Crystal; Symmetry; System; Functional; Remark; Result
La3YSc2O6; C2/m; +1% uniaxial strain along [001], other dimensions held; r2SCAN; -; "mean distance to the closest neighbouring atom 2.163 Å; minimum distance from Y to its nearest neighbors 2.152 Å; longest Y–neighbour distance in the first coordination sphere 2.152 Å"
FeIr2Co; Pmmn, No. 59; +2% (001) biaxial strain, out-of-plane dimension fixed; PBEsol; -; "mean distance to the closest neighbouring atom 2.558 Å; minimum distance from Fe to its nearest neighbors 2.558 Å; longest Fe–neighbour distance in the first coordination sphere 2.708 Å"
Ba3CaIr2O8; P-3m1; on the lattice of Ba3CaCo2O8; r2SCAN; -; "mean distance to the closest neighbouring atom 2.070 Å; average of the 4 shortest interatomic distances from the Ir site 1.914 Å"
foordite SnNb2O6; -; under uniaxial strain of -3.6% in the [100] direction, other dimensions fixed; r2SCAN; -; "mean distance to the closest neighbouring atom 1.903 Å; minimum distance from O to its nearest neighbors 1.835 Å; longest O–neighbour distance in the first coordination sphere 2.220 Å"
Ni2Si; Pnma; +2% uniaxial strain along [010], other dimensions held; r2SCAN; -; "mean distance to the closest neighbouring atom 2.312 Å; minimum distance from Si to its nearest neighbors 2.295 Å; longest Si–neighbour distance in the first coordination sphere 2.690 Å"
C16H4Cl4N4; P-1, No. 2; +1% (001) biaxial strain, out-of-plane dimension fixed; r2SCAN+D3(BJ); -; "mean distance to the closest neighbouring atom 1.319 Å; minimum distance from N to its nearest neighbors 1.293 Å; longest N–neighbour distance in the first coordination sphere 1.383 Å"
MoNi5Al4; P4/mmm; +1.5% biaxial strain in the (001) plane, other dimensions held; r2SCAN; -; "mean distance to the closest neighbouring atom 2.502 Å; minimum distance from Ni to its nearest neighbors 2.475 Å; longest Ni–neighbour distance in the first coordination sphere 2.978 Å"
La2RhPt3Ge4; P-4m2; on the lattice of La2RhPt3Si4; r2SCAN; -; "mean distance to the closest neighbouring atom 2.613 Å; mean first-shell distance at the Ge site 2.475 Å"
Ca2IrAlO6; C2/m, No. 12; in the unit cell of Ca2IrGaO6; r2SCAN; -; "mean distance to the closest neighbouring atom 2.018 Å; average of the 6 shortest interatomic distances from the Al site 1.923 Å"
Ba2Cd2Sb2O; I4/mmm; on the lattice of Ba2Sr2Sb2O; r2SCAN; -; "mean distance to the closest neighbouring atom 2.746 Å; average of the 2 shortest interatomic distances from the Cd site 2.545 Å"
eta-AuSn4; Ccce, No. 68; shear strain of +4.5% between the [010] and [001] directions; r2SCAN; -; "mean distance to the closest neighbouring atom 2.882 Å; minimum distance from Sn to its nearest neighbors 2.877 Å; longest Sn–neighbour distance in the first coordination sphere 3.069 Å"
Pd4InSn2Sb; I4/mmm, No. 139; in the unit cell of Au4InSn2Sb; r2SCAN; -; "mean distance to the closest neighbouring atom 2.831 Å; average of the 6 shortest interatomic distances from the Pd site 2.844 Å"
Co3CuAl3; R3m, No. 160; under uniaxial strain of +3% in the [0001] direction, other dimensions fixed; PBEsol; doubtful; "mean distance to the closest neighbouring atom 2.491 Å; minimum distance from Co to its nearest neighbors 2.419 Å; longest Co–neighbour distance in the first coordination sphere 2.654 Å"
Ta5Pd2; I4/mmm, No. 139; under uniaxial strain of +3.6% in the [100] direction, other dimensions fixed; r2SCAN; -; "mean distance to the closest neighbouring atom 2.806 Å; minimum distance from Ta to its nearest neighbors 2.748 Å; longest Ta–neighbour distance in the first coordination sphere 3.404 Å"
WV2C; Cmcm, No. 63; under uniaxial strain of +3% in the [100] direction, other dimensions fixed; r2SCAN; -; "mean distance to the closest neighbouring atom 2.241 Å; minimum distance from V to its nearest neighbors 2.181 Å; longest V–neighbour distance in the first coordination sphere 2.422 Å"
TlI-type SnS; -; +2% (010) biaxial strain, out-of-plane dimension fixed; r2SCAN; -; "mean distance to the closest neighbouring atom 2.556 Å; minimum distance from Sn to its nearest neighbors 2.556 Å; longest Sn–neighbour distance in the first coordination sphere 2.960 Å"
MgMn4S3Se2; R3m; on the lattice of MgCd4S3Se2; r2SCAN; -; "mean distance to the closest neighbouring atom 2.546 Å; average of the 4 shortest interatomic distances from the Mn site 2.578 Å"
Sc2AuAl4Ge2; I4/mmm, No. 139; in the unit cell of Sc2NiAl4Ge2; r2SCAN; -; "mean distance to the closest neighbouring atom 2.546 Å; average of the 8 shortest interatomic distances from the Au site 2.494 Å"
B2 CoFe; -; +4.5% (110) biaxial strain, out-of-plane dimension fixed; PBEsol; -; "mean distance to the closest neighbouring atom 2.461 Å; minimum distance from Co to its nearest neighbors 2.461 Å; longest Co–neighbour distance in the first coordination sphere 2.533 Å"
Fe2B; I4/mcm, No. 140; +2.4% (001) biaxial strain, out-of-plane dimension fixed; PBEsol; -; "mean distance to the closest neighbouring atom 2.140 Å; minimum distance from B to its nearest neighbors 2.079 Å; longest B–neighbour distance in the first coordination sphere 2.171 Å"
Sn3HfS3Se5; P3m1, No. 156; +2% (0001) biaxial strain, out-of-plane dimension fixed; r2SCAN+rVV10; -; "mean distance to the closest neighbouring atom 2.660 Å; minimum distance from S to its nearest neighbors 2.572 Å; longest S–neighbour distance in the first coordination sphere 2.626 Å"
Ir5Ni; Cmmm, No. 65; in the unit cell of Co5Ni; PBEsol; -; "mean distance to the closest neighbouring atom 2.424 Å; average of the 12 shortest interatomic distances from the Ir site 2.449 Å"
TiNiZn5; P4/mmm, No. 123; +2.4% (001) biaxial strain, out-of-plane dimension fixed; r2SCAN; -; "mean distance to the closest neighbouring atom 2.536 Å; minimum distance from Zn to its nearest neighbors 2.458 Å; longest Zn–neighbour distance in the first coordination sphere 2.955 Å"
NiCu2Al4; Cmmm; on the lattice of IrCu2Al4; r2SCAN; -; "mean distance to the closest neighbouring atom 2.531 Å; average of the 12 shortest interatomic distances from the Ni site 2.651 Å"
IrPt4Al5; P4/mmm, No. 123; in the unit cell of IrCo4Al5; r2SCAN; -; "mean distance to the closest neighbouring atom 2.475 Å; average of the 8 shortest interatomic distances from the Pt site 2.482 Å"
Sr2NH; Fd-3m; on the lattice of Sr2NF; HSE06; -; "mean distance to the closest neighbouring atom 2.619 Å; average of the 6 shortest interatomic distances from the H site 2.784 Å"
Ne; Im-3m, No. 229; +3% (001) biaxial strain, out-of-plane dimension fixed; HSE06+D3; doubtful: two programs disagree under rVV10; "mean distance to the closest neighbouring atom 2.924 Å; minimum distance from Ne to its nearest neighbors 2.924 Å; longest Ne–neighbour distance in the first coordination sphere 2.924 Å"
PdAu2F5; C2/m, No. 12; under uniaxial strain of +2% in the [100] direction, other dimensions fixed; r2SCAN+D3(BJ); -; mean distance to the closest neighbouring atom 2.049 Å
OsHBr2Cl4; C2/m; -3% biaxial strain in the (100) plane, other dimensions held; HSE06+D3; -; "mean distance to the closest neighbouring atom 2.052 Å; minimum distance from Cl to its nearest neighbors 2.269 Å; longest Cl–neighbour distance in the first coordination sphere 2.269 Å"
Pr2Zr2O5S2; I4/mmm, No. 139; +3% (001) biaxial strain, out-of-plane dimension fixed; PBEsol; -; "mean distance to the closest neighbouring atom 2.305 Å; minimum distance from O to its nearest neighbors 1.971 Å; longest O–neighbour distance in the first coordination sphere 2.110 Å"
Ca2TiSnPN3; Pm, No. 6; +2.4% (001) biaxial strain, out-of-plane dimension fixed; HSE06; -; "mean distance to the closest neighbouring atom 2.199 Å; minimum distance from Ca to its nearest neighbors 2.409 Å; longest Ca–neighbour distance in the first coordination sphere 2.866 Å"
NaLiGeTeO6; R3, No. 146; +2% (0001) biaxial strain, out-of-plane dimension fixed; HSE06; -; "mean distance to the closest neighbouring atom 1.958 Å; minimum distance from Li to its nearest neighbors 1.962 Å; longest Li–neighbour distance in the first coordination sphere 1.962 Å"